Simulation summary

DFT (PBEsol) gives AsTe (space group Fm-3m) (+2.4% uniaxial strain along [111]) a uniaxial normal stress (compression negative) of 0.887 GPa.
DFT (PBE) gives AuCuSnBi (space group P2/m) (+1.6% uniaxial strain along [010]) (remark: doubtful) a uniaxial normal stress (compression negative) of 0.849 GPa.